At the r2SCAN+U level, tetragonal Ba2CoSbO6 [I4/mmm, no. 139] shows a CV at 600 K of 236 J/(mol K).
According to r2SCAN+U shifted to the HSE06 gap, tetragonal BaFe2CmO5 [P4/mmm, no. 123] has a refractive index at a wavelength of 589 nm of 1.90.
According to r2SCAN + spin-orbit coupling, tetragonal VPd6Cu [P4/mmm, no. 123] has a MAE/V of 0.079 MJ/m³ and a magnetic anisotropy energy (MAE) of 0.056 meV per magnetic atom.
According to r2SCAN+rVV10, Bi (0001)/MoN-terminated MoN (11−20) has a work of adhesion (capped at twice the metal surface energy) of 0.47 J/m2 and a contact angle of 0 °.
According to r2SCAN + spin-orbit coupling, VMnRh4Ga2 [P4/mmm] has a V orbital magnetic moment (spin quantization axis along c) of 0.005 μ_B, a Mn orbital magnetic moment (spin quantization axis along c) of 0.019 μ_B, a Rh orbital magnetic moment (spin quantization axis along c) of 0.001 μ_B, an orbital moment of V for a-axis magnetisation of 0.004 μ_B, an orbital moment of Mn for a-axis magnetisation of 0.021 μ_B and an orbital moment of Rh for a-axis magnetisation of 0.004 μ_B.
At the r2SCAN with HSE06 band edges level, a hydrogen-on-oxygen substitution in sinoite (disilicon dinitride oxide) (remark: further charges may be stable) shows an E(-1/+1) - E_VBM of 3.78 eV and an E_CBM - E(-1/+1) of 2.83 eV.
According to r2SCAN with HSE06 band edges, a nickel-on-niobium substitution in monoclinic indium orthoniobate [C2/m, no. 12] (in the growth regime where the defect forms most readily) (remark: further charges may be stable) has a formation energy (EF = Eg/2) of 3.52 eV.
At the r2SCAN+U+rVV10 level, triclinic ZnMn3O10 [P-1, no. 2] shows an EFG Vzz (Zn) of 13.7 ×10²¹ V/m², an EFG asymmetry parameter η at the Zn site of 0.04, a Zn NQCC (absolute value) of 40.5 MHz and a highest nuclear quadrupole resonance frequency of zinc of 12.1 MHz.
According to r²SCAN, K8Au2OSe [Cmmm] has an EFG Vzz (Au) of -8.25 ×10²¹ V/m², an EFG asymmetry parameter η at the Au site of 0.51, an Au NQCC (absolute value) of 109 MHz and a highest nuclear quadrupole resonance frequency of gold of 56.9 MHz.
According to r²SCAN, monoclinic Cu3AuZn6 [P21/m, no. 11] has an EFG Vzz (Au) of -2.98 ×10²¹ V/m², an EFG asymmetry parameter η at the Au site of 0.84, an Au NQCC (absolute value) of 39.4 MHz and a highest nuclear quadrupole resonance frequency of gold of 21.9 MHz.
At the r2SCAN+rVV10 level, Bi12GeO20 (100) with a MgTi2O5 (110) overlayer shows a work per unit area to separate the interface into two free surfaces of 0.92 J/m2 and an interface dipole potential step ΔV of 1.60 eV.
At the r²SCAN level, tetragonal LaPt2Ga2 [I4/mmm, no. 139] shows an EFG Vzz (Pt) of -9.21 ×10²¹ V/m² and an EFG asymmetry parameter η at the Pt site of 0.00.